r2SCAN + Landauer transport predicts that Sn at the symmetric Σ9 (114)[1-10] tilt GB in Mo (bcc) (replacing Mo, 1.19 solute atoms per nm²) (remark: this method missed its lab check on pure metals' clean boundaries; may not be converged) has a ΔRA relative to the clean boundary of 0.011 fΩ m², a RA of 0.902 fΩ m², a mean reflection coefficient for electrons of 52.6 % and a conductance per area from the Landauer formula of 0.5830 ×10¹⁵ S/m².